H3PO4-assisted Si-N hydrolysis step in aqueous etching of SiBN (modeled by the Si(NH2)3-NHBH2 cluster), 3 extra explicit H2O, [etchant] = 1 M, associative pathway | LC-ωPBE-D3(BJ)/SMD//B3LYP-D4 (remark: this method missed its lab check) | Gibbs energy change ΔG for forming the prereaction complex from the separated reactants at 25 °C -14.8 kJ/mol | ΔG‡(TS1) vs. separated reactants (Si–O formation, 25 °C) 1.4 kJ/mol | relative free energy ΔG of the adduct IM1 at 25 °C (separated reactants taken as zero) -26.3 kJ/mol | relative Gibbs energy of TS2 (2 H transfers, 25 °C, separated reactants = 0) -21.6 kJ/mol | relative Gibbs energy of the adduct INT2 (25 °C, separated reactants as zero) -72.0 kJ/mol | ΔG(INT3, adduct) vs. separated reactants at 25 °C -58.6 kJ/mol
amorphous oxide of In and Ga in the atomic ratio 1:2, O atom (neighbours Ga at 1.93 Å (which has 4 O), Ga at 1.96 Å (3 O), Ga at 2.05 Å (4 O), In at 2.31 Å (5 O); 3.44 Å from the defect) at an O vacancy holding one H (charge 0; as H on metal; the missing O was bonded to 2 In and 2 Ga; nearest metals Ga at 1.7 Å, Ga at 2.3 Å, In at 2.4 Å, In at 2.6 Å and Ga at 3.6 Å) | r2SCAN (remark: not checked against measurements; a learned potential made the glass; it may ionize in a larger cell; this form is never the stable one in HSE06) | ¹⁷O Fermi contact term -90.0 MHz | principal ¹⁷O HFCC (smallest in magnitude) -81.0 MHz | principal ¹⁷O hyperfine coupling constant of intermediate magnitude -81.0 MHz | principal ¹⁷O hyperfine coupling constant of largest magnitude -108 MHz